DFT results

We ran r²SCAN+SOC on YHf5N6(0 1 0) surface (C2/m, No. 12) (film 14.5 angstroms in thickness) (remark: doubtful: it includes the strain energy of another functional's geometry) and found that its specific surface energy is 3.16 J m⁻².